Calculated properties

O2 adsorbed on Rh(111) precovered with 1.3 hfac per nm², 1.57 nm² cell, hfac: hexafluoroacetylacetonate / rev-vdW-DF2 (remark: this method missed its lab check on clean surfaces; an adsorbed state may be short-lived; the clean surface's cell may differ in width) / ΔE_ads relative to the clean surface (positive = weaker adsorption) -0.01 eV
N₂H₄* on dmbd-precovered Ru(101̄5) (1.2 dmbd/nm²), 1.69 nm² cell, dmbd: 2,3-dimethylbutadiene / RPBE//rev-vdW-DF2 (remark: the same calculation in rev-vdW-DF2 missed its lab check on clean surfaces; the clean surface's cell may differ in width) / ΔE_ads relative to the clean surface (positive = weaker adsorption) 0.21 eV
H2 adsorbed on Al/Rh-terminated RhAl(110) precovered with 15.8 Al per nm², 1.01 nm² cell / r2SCAN+rVV10//rev-vdW-DF2 (remark: the same calculation in rev-vdW-DF2 missed its lab check on clean surfaces; it may split as it lands; it binds differently on the clean surface) / ΔE_ads relative to the clean surface (positive = weaker adsorption) 0.68 eV
CH2CCH2 adsorbed on Ni-terminated δ-Ni2Si(100) (axes b < a < c) precovered with 8.6 SiCl per nm², 1.05 nm² cell / optB88-vdW//rev-vdW-DF2 (remark: the same calculation in rev-vdW-DF2 missed its lab check on clean surfaces; the layer has a lower arrangement that the search missed; it binds differently on the clean surface) / ΔE_ads relative to the clean surface (positive = weaker adsorption) 1.31 eV
SiH₂I/CoSi(100) (Co/Si termination, acac precoverage 2.6 × 10¹⁴ cm⁻²), 1.56 nm² cell, acac: acetylacetonate / optB88-vdW//rev-vdW-DF2 (remark: the same calculation in rev-vdW-DF2 missed its lab check on clean surfaces; the clean surface's cell may differ in width) / ΔE_ads relative to the clean surface (positive = weaker adsorption) 1.14 eV
MoO₂Cl₂ adsorbed on Mo(321) already carrying 12.6 NH adsorbates per square nanometre, surface cell area 1.11 nm² / optB88-vdW//rev-vdW-DF2 (remark: the same calculation in rev-vdW-DF2 missed its lab check on clean surfaces; a bond is so stretched that an adsorbate may be little more than its pieces; it may split as it lands; an adsorbed state may be short-lived) / ΔE_ads relative to the clean surface (positive = weaker adsorption) 2.59 eV
WCl₆ on Si-terminated tetragonal WSi₂(112) with 7.2 preadsorbed H atoms per nm², surface cell area 1.24 nm² / r2SCAN+rVV10//rev-vdW-DF2 (remark: the same calculation in rev-vdW-DF2 missed its lab check on clean surfaces; the layer rearranges into a higher form than its reference, and a lower one may exist; a ligand has nearly left the adsorbed molecule; an adsorbed state may be short-lived) / ΔE_ads relative to the clean surface (positive = weaker adsorption) 0.36 eV
H2O2 adsorbed on Ir(111) precovered with 2.9 CH2CHCH2 per nm², 1.03 nm² cell / RPBE//rev-vdW-DF2 (remark: the same calculation in rev-vdW-DF2 missed its lab check on clean surfaces; it binds differently on the clean surface) / ΔE_ads relative to the clean surface (positive = weaker adsorption) 0.17 eV
SiH2I2 adsorbed on Si-terminated tetragonal MoSi2(112) precovered with 3.6 (Cp) per nm², surface cell area 1.65 nm² / rev-vdW-DF2 (remark: this method missed its lab check on clean surfaces; the search may have missed a lower arrangement of the layer; the clean surface's cell may differ in width) / ΔE_ads relative to the clean surface (positive = weaker adsorption) 0.23 eV
SiH₂Cl adsorbed on Ni/Si-terminated NiSi(111) precovered with 0.6 iPr-dad per nm², 1.54 nm² cell, iPr-dad: 1,4-diisopropyl-1,4-diazabutadiene / rev-vdW-DF2 (remark: this method missed its lab check on clean surfaces; the clean surface's cell may differ in width) / ΔE_ads relative to the clean surface (positive = weaker adsorption) -0.08 eV
Al(C₂H₅)₃(ads) on (Al,Sc)-terminated Al₃Sc(111) with N(CH₃)₂(ads) already present at 3.4 nm⁻², surface cell area 1.16 nm² / RPBE//rev-vdW-DF2 (remark: the same calculation in rev-vdW-DF2 missed its lab check on clean surfaces; it binds differently on the clean surface) / ΔE_ads relative to the clean surface (positive = weaker adsorption) 0.39 eV
SiHCl₃ on the Si-terminated RhSi(011) surface (MnP type, axes b < a < c) with a precoverage of 10.1 F per nm², surface cell area 1.58 nm² / optB88-vdW//rev-vdW-DF2 (remark: the same calculation in rev-vdW-DF2 missed its lab check on clean surfaces; the surface itself rearranges; the layer rearranges into a lower form than its reference; may include a further rebuilding of the surface; it binds differently on the clean surface) / ΔE_ads relative to the clean surface (positive = weaker adsorption) -0.05 eV
SiH3Cl adsorbed on Si-terminated IrSi(011) (axes b < a < c) precovered with 8.9 Cl per nm², 1.57 nm² cell / RPBE//rev-vdW-DF2 (remark: the same calculation in rev-vdW-DF2 missed its lab check on clean surfaces; an adsorbed state may be short-lived) / ΔE_ads relative to the clean surface (positive = weaker adsorption) 0.07 eV
Si2Cl6 adsorbed on Si-terminated Mo3Si(110) precovered with 3.0 PF3 per nm², 1.35 nm² cell / r2SCAN+rVV10//rev-vdW-DF2 (remark: the same calculation in rev-vdW-DF2 missed its lab check on clean surfaces; it binds differently on the clean surface) / ΔE_ads relative to the clean surface (positive = weaker adsorption) 0.04 eV
adsorbed SiH₃N(CH₃)₂ on the Si-terminated (111) surface of C54-phase TiSi₂ at a CH₃ precoverage of 8.8 nm⁻², surface cell area 1.36 nm² / rev-vdW-DF2 (remark: this method missed its lab check on clean surfaces; the surface itself rearranges; an adsorbed state may be short-lived; it may split as it lands; may include a further rebuilding of the surface; it binds differently on the clean surface) / ΔE_ads relative to the clean surface (positive = weaker adsorption) 0.68 eV
SiH₂I₂(ads) on NbSi₂(101̄2) (Si-term., 3.9 N(CH₃)₂/nm² preadsorbed), surface cell area 1.53 nm² / RPBE//rev-vdW-DF2 (remark: the same calculation in rev-vdW-DF2 missed its lab check on clean surfaces; an adsorbed state may be short-lived; it may split as it lands; an adsorbate has partly split; it binds differently on the clean surface) / ΔE_ads relative to the clean surface (positive = weaker adsorption) 0.77 eV
HI adsorbed on an aluminum-terminated RuAl(100) slab precovered with 5.6 iodine atoms per nm², surface cell area 1.07 nm² / RPBE//rev-vdW-DF2 (remark: the same calculation in rev-vdW-DF2 missed its lab check on clean surfaces; an adsorbed state may be short-lived; it binds differently on the clean surface) / ΔE_ads relative to the clean surface (positive = weaker adsorption) 0.27 eV
AlH(CH3) adsorbed on Al-terminated θ-CuAl2(001) precovered with 2.2 dmap per nm², 1.83 nm² cell, dmap: 1-dimethylamino-2-propoxide / optB88-vdW//rev-vdW-DF2 (remark: the same calculation in rev-vdW-DF2 missed its lab check on clean surfaces; the surface itself rearranges; the clean surface's cell may differ in width) / ΔE_ads relative to the clean surface (positive = weaker adsorption) -0.01 eV
Co(acac)3 adsorbed on Si-terminated CoSi2(111) precovered with 4.0 I per nm², 1.49 nm² cell, acac: acetylacetonate / RPBE//rev-vdW-DF2 (remark: the same calculation in rev-vdW-DF2 missed its lab check on clean surfaces; it binds differently on the clean surface) / ΔE_ads relative to the clean surface (positive = weaker adsorption) -1.05 eV
AlH(CH₃)₂ adsorbed on the Al/Ni-terminated (110) surface of NiAl precovered with 1.2 iPr-amd per nm², 1.64 nm² cell, iPr-amd: N,N'-diisopropylacetamidinate / RPBE//rev-vdW-DF2 (remark: the same calculation in rev-vdW-DF2 missed its lab check on clean surfaces; the clean surface's cell may differ in width) / ΔE_ads relative to the clean surface (positive = weaker adsorption) 0.45 eV